Nb(110) slab, initially bare, with H surface coverage of 26.1 atoms per square nanometre, reaction 1/2 H2(g) → H(surface), lateral cell area of 0.92 nm²
functional: RPBE//r²SCAN+rVV10
remark: r2SCAN+rVV10 missed its lab check
average reaction energy from zero to this coverage: -0.55 eV
mean ΔE_rxn from 19.5 nm⁻² up to this coverage: -0.30 eV

amorphous multicomponent oxide with In, Ga and Zn cations in a mole ratio of 2:3:1, Ga atom (neighbours O at 1.77, 1.83, 1.86 and 1.88 Å; nearest metal Ga at 3.03 Å; 2.3 Å from the defect) at interstitial H (charge +1; as a hydroxyl; nearest metals Ga at 2.3 Å, Zn at 2.5 Å, In at 2.6 Å, Ga at 3.0 Å and In at 3.2 Å)
functional: r2SCAN meta-GGA
remark: such values missed their lab check; a learned potential made the glass
nuclear quadrupole coupling constant C_Q of ⁷¹Ga: -12.2 MHz
EFG asymmetry parameter η: 0.28

Sb on Si's site near the interface of SiO2 on Si0.75Ge0.25(001) strained to Si, site in the amorphous SiO2 film, 1.7 Å off interface 1, CN = 4 (O)
functional: HSE06 hybrid DFT
remark: one site in one model
integrated spin density in charge state +1: 0.00 μB
shortest bond length of the Sb atom, to O, charge state +1: 1.915 Å
IAO charge on the antimony atom (q = +1): 1.57 e

corundum (Al2O3), Tc-for-Al substitution, charge -1, spin 1/2, about C3 symmetry, nucleus: Tc with 6 O at 2.07 to 2.10 Å, part of the defect and with the most spin
functional: HSE06 hybrid DFT
remark: not checked against measurements
⁹⁹Tc quadrupole coupling χ = eQV_zz/h: -48.1 MHz
EFG asymmetry parameter η: 0.00

Si, Cu at an interstitial site paired with a substitutional Zn atom, μ_tot(q = 0) = 1 μB, μ_tot(q = -1) = 0 μB
functional: r2SCAN meta-GGA
remark: such values missed their lab check
PL FWHM (0 K, electron capture, initial charge 0): 0.08 eV
emission FWHM at 0 K for hole capture in charge state -1: 0.05 eV

polar orthorhombic (Pca21) ZrO2 with Sc on 3.12% of the cation sites and H on 1.56% of the anion sites, σ = 0, single SQS configuration, Zr31ScO63H
functional: DFT (PBEsol)
remark: not checked against measurements
orientationally averaged ε_∞: 5.52

C on O's site near the interface of amorphous Al2O3 on β-Ga2O3(-201), β-Ga2O3, 3.4 Å from interface 1
functional: HISS
remark: one site in one model; shallow levels aren't counted; includes a wider rearrangement of the stack; a more oxidized form may be more stable; its depth differs with its charge
thermodynamically stable charge state with Fermi level at the valence band edge of β-Ga2O3: 4 e
preferred charge state for Fermi level at CBM (β-Ga2O3): -2 e

the aqueous cleavage of the Si-N bond of SiF2-NH in the ring SiF2NH(SiH2NH) (a cluster model of silicon nitride) by HF, 3 further explicit waters, etchant at 1 mol/L, associative path
functional: ωB97M-V/C-PCM//B3LYP-D4
remark: this method missed its lab check; ωB97M-V's Si-N barriers are far below those from measured etch rates
Gibbs free energy of activation ΔG‡ at 25 °C for the greatest climb from the reactants or any previously reached minimum: 37.2 kJ/mol
log10(k_Eyring/s⁻¹) per bond at 25 °C with 1 mol/L etchant: 6.3